body-centered cubic gold / SCAN / density of states within about 0.4 eV of the Fermi level 0.275 states/eV per atom
Au1 Sn2 Sr1 [No. 63], (001) surface, 7.0 Å film / r²SCAN / work function 3.85 eV
HgGe2Se2Te [Cm] / GGA-PBEsol / volume 23.7 Å³ per atom
Pd5 Sn1, (110) slab, about 9 Å thick ({111} on the underlying cubic axes), with Ni for the outermost Pd / r²SCAN (remark: doubtful) / work function 4.60 eV
PdCr2Te4 [I41/amd], neutral Te-on-Cr antisite, 28-atom cell / mTASK / density of states within about 0.4 eV of the Fermi level 0.459 states/eV per atom / spin polarisation near the Fermi level -10.33 % / net spin moment of the cell 19.68 μB / largest spin moment on one atom 3.639 μB
IrCo4Ag3 [P3m1], (11-20) surface, 6.7 Å film / r²SCAN / net magnetic moment 1.05 μB per atom
Al2 Ni1 Ta1 [No. 123] / vdW-DF-C09 (remark: doubtful: it includes the strain energy of another functional's geometry) / formation energy -0.43 eV per atom
Br5 Cs2 Mo1 O1 [No. 107], (100) surface, 15.0 Å film / r²SCAN / theoretical band gap 1.34 eV
Hf1 Ni4 Pt1 [No. 216], Co dopant on a Pt site, 1 in 4 / HISS / spin polarisation near the Fermi level 2.83 % / net spin moment of the cell 8.499 μB / largest spin moment on one atom 1.840 μB
C1 Mo3 N3 Ta1 [No. 156], neutral N vacancy (site 1 of 3), 32-atom cell / r²SCAN / density of states within about 0.4 eV of the Fermi level 0.325 states/eV per atom
Fe1 Mn1 Si2 [No. 4], (100) surface, 13.3 Å film / r²SCAN / density of states within about 0.2 eV of the Fermi level 0.505 states/eV per atom / spin polarisation near the Fermi level -45.56 % / largest spin moment on one atom 3.224 μB
Au3 Cu1 In2 [No. 99], Al dopant on an In site (next to 6 Au and 4 Cu), 1 in 8 / r2SCAN+SOC (remark: doubtful: it includes the strain energy of another functional's geometry) / substitution energy -0.49 eV